WC run on VRh (space group P4/mmm), (101) slab, film thickness 8.7 Å finished: near-Fermi-level density of states (DOS, window half-width ≈ 0.2 eV) = 1.237 states/eV per atom
PBEsol+SOC run on TaCo4Al3 (space group I4/mmm), (100) slab, film thickness 4.1 Å finished: WF = 4.90 eV